HSE06 (partly with r²SCAN force constants) + T-matrix and Boltzmann transport run on ZnInGaO4 (space group R3m), Br on O's site, ordered model, (1 Ga + 3 Zn)-coordinated O site, charge +1, no free-carrier scattering, 1e20 defects/cm³ (remark: the same calculation in r2SCAN missed its lab check on dopants that give free carriers; the defect's scattering is probably a little low; the real, disordered material conducts heat much less well) finished: mean defect-induced phonon scattering rate at 0.5 THz = 0.011 ns⁻¹, mean defect-induced phonon scattering rate at 1 THz = 0.27 ns⁻¹, mean defect-induced phonon scattering rate at 1.5 THz = 3.7 ns⁻¹, mean defect-induced phonon scattering rate at 2 THz = 96 ns⁻¹, mean defect-induced phonon scattering rate at 3 THz = 59 ns⁻¹, mean defect-induced phonon scattering rate at 4 THz = 83 ns⁻¹
HSE06 (partly with r²SCAN force constants) + T-matrix and Boltzmann transport run on β-Ga2O3 (space group C2/m), interstitial N, neutral, 1 unpaired electron, 1e20 defects/cm³ (remark: the same calculation in r2SCAN missed its lab check; leaves out scattering by the defect's spin or reorientation) finished: mean defect-induced phonon scattering rate at 1.5 THz = 1.4 ns⁻¹, mean defect-induced phonon scattering rate at 2 THz = 5.6 ns⁻¹, mean defect-induced phonon scattering rate at 3 THz = 41 ns⁻¹, mean defect-induced phonon scattering rate at 4 THz = 69 ns⁻¹, mean defect-induced phonon scattering rate at 6 THz = 66 ns⁻¹
PBEsol (partly with r²SCAN force constants) + T-matrix and Boltzmann transport run on C (space group Fd-3m), interstitial F, charge -1, no free-carrier scattering, 1e20 defects/cm³ (remark: the same calculation in r2SCAN missed its lab check on dopants that give free carriers; from a small supercell, whose images affect the defect strongly; rough, as an atom is too loosely held to be harmonic) finished: mean defect-induced phonon scattering rate at 4 THz = 2.8 ns⁻¹, mean defect-induced phonon scattering rate at 6 THz = 3.1 ns⁻¹, mean defect-induced phonon scattering rate at 8 THz = 3.0 ns⁻¹, mean defect-induced phonon scattering rate at 12 THz = 15 ns⁻¹, mean defect-induced phonon scattering rate at 16 THz = 92 ns⁻¹, mean defect-induced phonon scattering rate at 24 THz = 110 ns⁻¹
HSE06 (partly with r²SCAN force constants) + T-matrix and Boltzmann transport run on ZnTe (space group F-43m, No. 216), Zn vacancy, charge state -2, free-carrier scattering neglected, defect concentration 1 × 10²⁰ cm⁻³ (remark: the same calculation in r2SCAN missed its lab check on dopants that give free carriers; the defect's scattering is probably a little low; a lower structure may have been missed; this charge state may not be the stable one) finished: mean defect-induced phonon scattering rate at 0.5 THz = 0.39 ns⁻¹, mean defect-induced phonon scattering rate at 1 THz = 9.3 ns⁻¹, mean defect-induced phonon scattering rate at 1.5 THz = 43 ns⁻¹, mean defect-induced phonon scattering rate at 2 THz = 56 ns⁻¹
PBEsol (partly with r²SCAN force constants) + T-matrix and Boltzmann transport run on wurtzite ZnO (space group P6_3mc, No. 186), interstitial iron, charge state +3, 5 unpaired electrons, free-carrier scattering neglected, defect concentration 1 × 10²⁰ cm⁻³ (remark: the same calculation in r2SCAN missed its lab check on dopants that give free carriers; the defect's scattering is probably a little low; leaves out scattering by the defect's spin or reorientation; the longest shear waves are probably too slow) finished: mean defect-induced phonon scattering rate at 0.5 THz = 0.20 ns⁻¹, mean defect-induced phonon scattering rate at 1 THz = 2.9 ns⁻¹